Computed values

S in P3$_2$ by HSE06+D3(BJ) => calculated largest energy gap near the Fermi level 3.048 eV, calculated occupied-unoccupied gap 3.048 eV [experimental value: S (Fddd): band gap 2.65 eV (direct)]
HfTiSe4 in Pc by HSE06 => calculated band-gap energy 0.93 eV
Cl$_2$HgSb$_2$Se$_2$ in C2/m by r2SCAN => m$_e$* 0.21 m₀
CoTeY$_3$ in P2$_1$/m, (010) surface plane, 3.9 Å thick film by PBEsol+DMFT => largest paramagnetic-state d-shell local moment at long times 0.102 μ_B, max. d-shell μ$_{inst}$ 1.408 μ_B, mass enhancement m*/m 1.042
Al$_4$NiPtRu$_2$ in P4/mmm, (110) surface plane, 8.5 Å thick film by HSE06 => work function Φ 4.92 eV
Cu$_7$Ga$_2$Zn$_2$ in Imm2 by PBEsol => cell volume per atom 12.6 Å3/atom
Ge3SSeTe in P1 by HSE12s => calculated largest energy gap near the Fermi level 0.514 eV, calculated occupied-unoccupied gap 0.514 eV
HgS$_2$TeZn$_2$ in P3m1 by HSE06 => calculated occupied-unoccupied gap 0.176 eV
GaIn$_3$Se$_3$Te in R3m, substitutional tin impurity at the gallium site ($\mathrm{Sn_{Ga}}$), site fraction 1/4 by r²SCAN+rVV10 (remark: doubtful: the moment doesn't fit the electron count, so bands are partly filled on this k-mesh) => total magnetization of the cell 0.703 μ_B, highest spin magnetic moment among all atomic sites 0.129 μ_B
AgGaTe$_2$ in I$\bar{4}$2d, substitutional indium impurity at the gallium site ($\mathrm{In_{Ga}}$), site fraction 1/8 by LDA => calculated largest energy gap near the Fermi level 0.218 eV, calculated occupied-unoccupied gap 0.218 eV [experimental value: undoped AgGaTe2 (chalcopyrite, I-42d): band gap 1.32 eV (300 K)]
CLa$_6$O$_5$ in C2/m, neutral lanthanum vacancy defect ($\mathrm{Vac_{La}}$) (site 1 of 2), supercell size: 36 atoms by HSE12s => average DOS within approximately ±0.4 eV of the Fermi level 0.270 states/eV per atom
NiS$_6$Ta$_3$ in P6$_3$22, substitutional tin impurity at the nickel site ($\mathrm{Sn_{Ni}}$), site fraction 1/4 by PBEsol => a-axis lattice constant 5.712 Å, c lattice constant 12.38 Å, doped-site bond distance d$_{avg}$, averaged over the 6 nearest neighbours 2.822 Å, ΔV/V (per-atom volumes) 6.265 %